Calculated properties

Compound, Symmetry, Theory, Average volume per atom [Å3/atom]
SnMgYb, P6̄2m, DFT (r2SCAN), 25.8
Zr₂HfSiC₄, P3m1, PET-OMat-S (machine-learned potential), 15.0